Simulation summary

[r²SCAN+rVV10] S3SnTl (P-1, No. 2): electric field gradient V_zz at Tl = -3.00 ×10²¹ V/m², asymmetry parameter η of the Tl EFG tensor = 0.76, electric field gradient V_zz at Sn = -3.48 ×10²¹ V/m², asymmetry parameter η of the Sn EFG tensor = 0.60
[r²SCAN+U] AgTi(SO4)2 (C2/m): electric field gradient V_zz at S = -2.99 ×10²¹ V/m², asymmetry parameter η of the S EFG tensor = 0.28, abs(C_Q) for S = 5.02 MHz, maximum sulfur nuclear quadrupole resonance (NQR) frequency = 2.54 MHz
[r²SCAN+U] BaNiO6Te (P312, No. 149): electric field gradient V_zz at Ba = -18.7 ×10²¹ V/m², asymmetry parameter η of the Ba EFG tensor = 0.00, abs(C_Q) for Ba = 107 MHz, maximum barium nuclear quadrupole resonance (NQR) frequency = 53.3 MHz, electric field gradient V_zz at Ni = 1.75 ×10²¹ V/m², asymmetry parameter η of the Ni EFG tensor = 0.00
[r²SCAN+U] Ba2O6PuSc (Fm-3m, No. 225): electric field gradient V_zz at Ba = 0.00 ×10²¹ V/m², electric field gradient V_zz at Sc = 0.00 ×10²¹ V/m², electric field gradient V_zz at O = 1.67 ×10²¹ V/m², asymmetry parameter η of the O EFG tensor = 0.00, abs(C_Q) for O = 1.03 MHz, maximum oxygen nuclear quadrupole resonance (NQR) frequency = 0.309 MHz